We ran r2SCAN+rVV10 on the etch step F(g) → F (on its neighbour Si), with none of the surface's bonds parted (the first reaction of F• near the C-Si back bond of (*Si)2(*SiF)CF; C in place of the reacting Si atom) on Si(100)-(2×1) passivated with one F per dimer atom (two per dimer) (1.18 nm² cell) (remark: a structure isn't fully relaxed; its electronic state is in doubt) and found that its ZPE(product) − ZPE(separated reactants) is 0.05 eV.
When the etch step *AsH2 + *AsH → *As + AsH3(g) (AsH3 forming from AsH2 and a neighbouring AsH; once the site has reacted with 3 HCl) on adsorbate-free In$_{0.5}$Ga$_{0.5}$As(110) (1.46 nm² cell) is calculated with r2SCAN+rVV10 (remark: other bonds change too; the alloy is an ordered stand-in; the initial surface may have a lower form; the product's form varies between like surfaces), the ΔE$_{ZPE}$ to the separated products is -0.05 eV.
When the etch step *OH + *OH → *O + H2O(g) (H2O forming from OH and a neighbouring OH; once the site has reacted with 2 HF) on hexagonal La$_2$O$_3$, clean (0001) surface (1.20 nm² cell) is calculated with r2SCAN+rVV10 (remark: other bonds change too; the initial surface may have a lower form), the ΔE$_{ZPE}$ to the separated products is -0.05 eV.
When the ligand transfer F* + BCl3 → Cl* + BFCl2, which hands Cl to a top Al atom (originally bonded to 5 F; already with 2 Cl in place of as many F) on α-AlF$_3$(01$\bar{1}$2), five-coordinated site (1.92 nm² cell) is calculated with r2SCAN+rVV10 (remark: other bonds change too; the ligand ends on another atom), the zero-point energy correction to the reaction energy, from separated reactants to separated products is 0.01 eV.
We ran r2SCAN+rVV10 on the reaction Si-O + HCl → Si-Cl + H-O of one molecule with one Si-O bond in MgSiO$_3$ glass (at one 1.62 Å bond picked for a low product, with the attacked Si bonded to 4 O, and the leaving O to 1 Si and 2 Mg at angles of 93° and 145° to the bond) (remark: a learned potential made the glass; other bonds change too; the molecule splits at another bond first) and found that its zero-point energy correction to the reaction energy (relative to the free gas and the empty glass) is 0.17 eV.
We ran r2SCAN+rVV10 on the etch step *ReBr3 + *Br → ReBr4(g) (the Re is an adatom, and takes Br from the terrace) on Re(0001) with a terrace Br coverage of 3.8 nm⁻² (1.05 nm² cell) (remark: other bonds change too; the open-shell product is less sure) and found that its ΔZPE for the step to the separated products is -0.03 eV.
We ran r2SCAN+rVV10 on the ligand transfer F* + AlCl(CH3)2 → CH3* + AlFCl(CH3), which hands CH3 to a top Zr atom (originally bonded to 6 F; already with 1 CH3 in place of as many F) on β-ZrF$_4$ (100) facet (1.54 nm² cell) (remark: the product has a lower form) and found that its zero-point energy correction to the reaction energy, from separated reactants to separated products is -0.03 eV.
We ran r2SCAN+rVV10 on the reaction I* + H* → HI(g) (recombinative desorption) at the two atoms of one dimer (Ge-I and Ge-H) on H/Ge(001)-(2×1), H-covered everywhere but the reaction site (2.56 nm² cell) and found that its zero-point vibrational contribution to the energy of reaction to the separated products is -0.08 eV.